DFT results

Q: What does r2SCAN give for an O atom (bonded to 2 In and 1 Ga at 1.82 to 2.22 Å) in InGaZnO4 (amorphous, low density, 4.75 g/cm³) (defect-free, quenched sample 4) (remark: such values missed their lab check; a learned potential made the glass; the sign means little, as η is near 1)?
A: The C_Q(¹⁷O) is 3.37 MHz and the quadrupole asymmetry parameter η is 0.97.